Calculated properties

crystal & symmetry & method & EFG tensor eigenvalue V_zz for Y [×10²¹ V/m²] & quadrupole asymmetry parameter for yttrium & EFG tensor eigenvalue V_zz for V [×10²¹ V/m²] & quadrupole asymmetry parameter for vanadium & magnitude of the V quadrupole coupling constant [MHz] & max. NQR freq. (V) [MHz] \\
\hline
VYO3 & Imma & r2SCAN+U & -10.5 & 0.61 & -5.73 & 0.70 & 7.20 & 1.46 \\